1. CH2OH adsorbed on Rh(111) with an Cl precoverage of 7.0 nm⁻², 1.01 nm² surface supercell: r²SCAN+rVV10//rev-vdW-DF2 (remark: the same calculation in rev-vdW-DF2 missed its lab check on clean surfaces; the slab's lower magnetic state isn't used) formation energy referenced to gas-phase CH4, H2O and H2 1.46 eV, ΔE_ads relative to the clean surface (positive = weaker adsorption) 0.59 eV
2. amorphous In-Zn oxide (In:Zn = 1:1), O atom (bonded to 2 In and 1 Zn; 2.01 Å from the defect) at an O vacancy (charge +2; the missing O was bonded to 3 In; nearest metals In at 1.9 Å, In at 2.1 Å, In at 2.6 Å, Zn at 2.9 Å and Zn at 3.3 Å): LAK on r²SCAN geometries (remark: such values missed their lab check; a learned potential made the glass) NQCC C_Q for ¹⁷O 5.92 MHz